Calculated properties

Q: What does MACE-MPA-0 (machine-learned potential) give for ZrTiSiGe in #47?
A: The formation energy from the elements is -0.51 eV per atom.

Task: estimate the LDA result for Ti3Co3IrAl in C2221 (remark: doubtful: it includes the strain energy of another functional's geometry).
Answer: formation energy from the elements -0.59 eV per atom

Q: What does WC give for PtCu$_{6}$In in #187 (remark: doubtful: it includes the strain energy of another functional's geometry)?
A: The formation energy from the elements is -0.02 eV per atom.

Task: estimate the PET-MAD-S 1.6 (machine-learned potential) result for Li2Ge2S3 in C2/m.
Answer: formation energy from the elements -0.75 eV per atom

Task: estimate the PET-OMat-S (machine-learned potential) result for Nb3Mn5Co3Zn in P3m1.
Answer: formation energy from the elements -0.15 eV per atom

Q: What does r2SCAN give for Ti$_{4}$FeAl$_{2}$O in #164 (remark: doubtful)?
A: The formation energy from the elements is -0.86 eV per atom.

Task: estimate the HSE06 result for Ni5PbSi in P4/mmm (remark: doubtful: it includes the strain energy of another functional's geometry).
Answer: formation energy from the elements -0.16 eV per atom

Task: estimate the HSE06 result for La$_{2}$Ru$_{2}$GaSi in #99.
Answer: formation energy from the elements -0.79 eV per atom

Q: What does MACE-MPA-0 (machine-learned potential) give for Hf5Sb4 in P63/mcm?
A: The formation energy from the elements is -0.43 eV per atom.

Task: estimate the HSE06 result for PbBiPO6 in P312.
Answer: formation energy from the elements -1.32 eV per atom

Q: What does r2SCAN give for Gd$_{2}$Ni$_{8}$AlGe in #71?
A: The formation energy from the elements is -0.46 eV per atom.

Q: What does RPA@PBEsol give for Rh$_{2}$Al$_{2}$Si in #164 (remark: doubtful: it includes the strain energy of another functional's geometry)?
A: The formation energy from the elements is -0.77 eV per atom.

Q: What does r²SCAN+SOC give for CdRhSi2 in P4/nmm?
A: The formation energy from the elements is -0.23 eV per atom.

Q: What does optPBE-vdW give for C$_{2}$P$_{4}$O$_{4}$Se$_{3}$ in #15 (remark: doubtful: it includes the strain energy of another functional's geometry)?
A: The formation energy from the elements is -0.59 eV per atom.

Q: What does PET-OMat-S (machine-learned potential) give for Pb$_{4}$HgSTe$_{4}$ in #107?
A: The formation energy from the elements is -0.31 eV per atom.

Q: What does MACE-MPA-0 (machine-learned potential) give for AuCo$_{2}$Sn$_{2}$ in #51?
A: The formation energy from the elements is -0.06 eV per atom.